DFT results

[an independent-particle absorption spectrum (r²SCAN, shifted to HSE06's gap)] hexagonal NbKO2 [P63/mmc], gap: HSE06, wavelength: 589, thickness: 500: calculated height of the onset of absorption above the band gap = 0.43 eV, spread of the onset of absorption between polarisations = 0.31 eV, absorption coefficient at 589 nm = 0.00 per μm, limiting solar efficiency of a film 500 nm thick = 13.0 %
[an independent-particle absorption spectrum (r²SCAN+rVV10, shifted to HSE06's gap)] monoclinic Nb2AgLiO6 [Cc], gap: HSE06, wavelength: 1310, thickness: 500: calculated height of the onset of absorption above the band gap = 0.18 eV, refractive index at 1310 nm = 2.33, birefringence at 1310 nm = 0.054
[an independent-particle absorption spectrum (r²SCAN+rVV10, shifted to HSE06's gap)] orthorhombic NiK2P2 [Cmcm], gap: HSE06, wavelength: 589, thickness: 500: calculated height of the onset of absorption above the band gap = 0.28 eV, spread of the onset of absorption between polarisations = 0.20 eV, absorption coefficient at 589 nm = 1.51 per μm, limiting solar efficiency of a film 500 nm thick = 18.9 %
[an independent-particle absorption spectrum (r²SCAN, shifted to HSE06's gap)] layered alpha-lithium aluminate, gap: HSE06, wavelength: 589, thickness: 500: calculated height of the onset of absorption above the band gap = 0.11 eV, spread of the onset of absorption between polarisations = 0.03 eV, absorption coefficient at 589 nm = 0.00 per μm, limiting solar efficiency of a film 500 nm thick = 0.0 %, refractive index at 589 nm = 1.68, birefringence at 589 nm = 0.020 [observed: LiAlO2 (phase not stated): refractive index = 1.6038 (at 589 nm, least principal value)]
[an independent-particle absorption spectrum (r²SCAN+rVV10, shifted to G0W0's gap)] hexagonal NbNaTe2 [P63/mmc]: calculated height of the onset of absorption above the band gap = 0.38 eV
[r²SCAN+rVV10] KCu2TaS4 [P2], gap: own, wavelength: 589, thickness: 500: calculated height of the onset of absorption above the band gap = 0.24 eV, calculated Kane energy of the transition across the least direct gap = 0.25 eV, spread of the onset of absorption between polarisations = 0.26 eV, absorption coefficient at 589 nm = 0.00 per μm, limiting solar efficiency of a film 500 nm thick = 12.6 %, refractive index at 589 nm = 2.64
[an independent-particle absorption spectrum (r²SCAN, shifted to HSE06's gap)] triclinic HgCuSi3As5 [P1], gap: HSE06, wavelength: 589, thickness: 500: calculated height of the onset of absorption above the band gap = 0.22 eV, spread of the onset of absorption between polarisations = 0.31 eV, absorption coefficient at 589 nm = 29.59 per μm, limiting solar efficiency of a film 500 nm thick = 27.7 %, refractive index at 589 nm = 4.80, birefringence at 589 nm = 0.547
[an independent-particle absorption spectrum (r²SCAN, shifted to HSE06's gap)] α-gallium fluoride, gap: HSE06, wavelength: 589, thickness: 500: calculated height of the onset of absorption above the band gap = 0.26 eV, spread of the onset of absorption between polarisations = 0.01 eV, absorption coefficient at 589 nm = 0.00 per μm, limiting solar efficiency of a film 500 nm thick = 0.0 %, refractive index at 589 nm = 1.46, birefringence at 589 nm = 0.001 [observed: refractive index = 1.457 (at 589 nm)]
[an independent-particle absorption spectrum (r²SCAN+rVV10, shifted to HSE06's gap)] KNbO2F2 [P21/m], gap: HSE06, wavelength: 589, thickness: 500: calculated height of the onset of absorption above the band gap = 0.24 eV, spread of the onset of absorption between polarisations = 0.51 eV, absorption coefficient at 589 nm = 0.00 per μm, limiting solar efficiency of a film 500 nm thick = 0.0 %, refractive index at 589 nm = 1.73, birefringence at 589 nm = 0.206
[an independent-particle absorption spectrum (r²SCAN, shifted to HSE06's gap)] Tl2PtBr4 [I4/mmm], gap: HSE06, wavelength: 589, thickness: 500: calculated height of the onset of absorption above the band gap = 1.72 eV, absorption coefficient at 589 nm = 0.00 per μm, limiting solar efficiency of a film 500 nm thick = 1.6 %, refractive index at 589 nm = 2.17, birefringence at 589 nm = 0.172
[an independent-particle absorption spectrum (r²SCAN+rVV10, shifted to HSE06's gap)] CsRbS [Pnma], gap: HSE06, wavelength: 589, thickness: 500: calculated height of the onset of absorption above the band gap = 0.30 eV, spread of the onset of absorption between polarisations = 0.13 eV, absorption coefficient at 589 nm = 0.00 per μm, limiting solar efficiency of a film 500 nm thick = 0.8 %, refractive index at 589 nm = 1.99, birefringence at 589 nm = 0.028
[DFT-r2SCAN] tetragonal RaTeI [P4bm], gap: own, wavelength: 589, thickness: 500: calculated height of the onset of absorption above the band gap = 0.05 eV, calculated Kane energy of the transition across the least direct gap = 0.63 eV, refractive index at 589 nm = 2.23, birefringence at 589 nm = 0.151